Simulation summary

## Cu (Fm-3m), adsorbed atomic H on the (111) surface, unreconstructed, with the B step (close-packed, with a triangular microfacet), on the vicinal (332) surface with terraces 11.7 Å wide, one H per 7.6 Å of step, with H in the terrace's middle, bonded to 1 Cu of the terrace
PBEsol results
Δz above the unrelaxed top layer of the terrace: 1.45 angstrom
nearest H–Cu separation: 1.51 angstrom

## Ru (P63/mmc), solute Sn on the (0001) surface, Sn adsorbed in an hcp hollow on the terrace, one atom per 8.1 Å of close-packed B-type step ({111}-like microfacet), unreconstructed stepped (01-19) surface, alternating A- and B-type steps, average terrace width 10.5 Å
PBEsol results
Δz above the unrelaxed top layer of the terrace: 2.10 angstrom
nearest Sn–Ru separation: 2.68 angstrom

## Mo (Im-3m), adsorbed atomic F on the (110) surface, unreconstructed, with the step along [1-11], on the vicinal (5 4 -1) surface with terraces 11.5 Å wide, one F per 8.1 Å of step, with F in the terrace's middle, bonded to 1 Mo of the terrace
PBEsol results
Δz above the unrelaxed top layer of the terrace: 2.05 angstrom
nearest F–Mo separation: 1.90 angstrom

## Ni (Fm-3m), solute Au on the (111) surface, unreconstructed, with the A step (close-packed, with a square microfacet), on the vicinal (557) surface with terraces 12.0 Å wide, one Au per 7.3 Å of step, with Au as an adatom on the terrace, in an hcp hollow
PBEsol results
Δz above the unrelaxed top layer of the terrace: 2.01 angstrom
nearest Au–Ni separation: 2.49 angstrom